GaN (P63mc) with Ge on 2.78% of the N sites (1.2×10²¹ cm⁻³), periodic array of neutral dopants, at the undoped r2SCAN lattice, no spin-orbit coupling; HSE06 on r2SCAN geometries (remark: not checked against measurements); theoretical mean energy of the second-lowest minority-spin Ge p level in the gap (above the valence band edge): 2.01 eV; theoretical bottom of the second-lowest minority-spin Ge p level in the gap (above the valence band edge): 1.93 eV; theoretical top of the second-lowest minority-spin Ge p level in the gap (above the valence band edge): 2.14 eV; filling of the second-lowest minority-spin Ge p level in the gap: 20 %; share on Ge of the second-lowest minority-spin Ge p level in the gap: 31 %